DFT results

| Crystal | Space group | System | Method | Result |
|---|---|---|---|---|
| MAX-phase Ti2GaC | - | Si-on-C substitution (Si_{C}), 25% Si doping | r2SCAN-L | N(E) within ~0.4 eV of E_F 0.549 states/eV per atom |
| Mg3Ag2Ga9 | C2/m | In substituting for Ag, 1 in 4 | r2SCAN+SOC | N(E) within ~0.4 eV of E_F 0.309 states/eV per atom |
| LaNi4Si2 | I4/mcm, no. 140 | - | r2SCAN+rVV10 | N(E) within ~0.4 eV of E_F 0.611 states/eV per atom |
| LaCoIr | Imma, no. 74 | - | DFT-r2SCAN | N(E) within ~0.4 eV of E_F 1.089 states/eV per atom |
| B2 rhodium aluminide | - | Co-on-Rh substitution (Co_{Rh}), substituted fraction x = 1/16 | DFT-PBEsol | N(E) within ~0.4 eV of E_F 0.341 states/eV per atom |
| Mo3Cr2N5 | P-6m2, no. 187 | - | optB86b-vdW | N(E) within ~0.4 eV of E_F 0.676 states/eV per atom |
| WC-type ZrSe | - | neutral O at an interstitial site (O_{i}), 54 atoms/cell | GFN1-xTB (tight binding) | N(E) within ~0.4 eV of E_F 2.890 states/eV per atom |
| LaYMn4Si4 | P4/mmm, no. 123 | - | DFT-PBEsol | N(E) within ~0.4 eV of E_F 0.648 states/eV per atom; degree of spin polarisation around E_F -13.27 %; largest on-site spin moment 1.757 μB |